Calculated properties

When NaBiSSe (space group R3m) is calculated with DFT (PBE) (remark: doubtful: it includes the strain energy of another functional's geometry), the heat of formation is -0.74 eV atom⁻¹.
When NbTaV2O8 (space group Pm) is calculated with DFT (r2SCAN) (remark: doubtful: it includes the strain energy of another functional's geometry), the heat of formation is -2.88 eV atom⁻¹.
When RuIr (space group Pmmn) is calculated with rev-vdW-DF2 (remark: doubtful: it includes the strain energy of another functional's geometry), the heat of formation is -0.03 eV atom⁻¹.
We ran DFT (LDA) on Fe6Sn2GeSi3 (space group P-6m2) (remark: doubtful: it includes the strain energy of another functional's geometry) and found that its heat of formation is -0.19 eV atom⁻¹.
We ran DFT (LDA) on CoNiGe2 (space group Pmc21) (remark: doubtful: it includes the strain energy of another functional's geometry) and found that its heat of formation is -0.25 eV atom⁻¹.
When In2Ga4N3As3 (space group Cm) is calculated with r²SCAN+D3(BJ) (remark: doubtful: it includes the strain energy of another functional's geometry), the heat of formation is -0.10 eV atom⁻¹.
When Ca3ZnF8 (space group Pm-3m) is calculated with SevenNet-0 (machine-learned potential), the heat of formation is -3.45 eV atom⁻¹.
When Mg2ZnO3 (space group Cmc21) is calculated with DFT (LDA) (remark: doubtful: it includes the strain energy of another functional's geometry), the heat of formation is -2.49 eV atom⁻¹.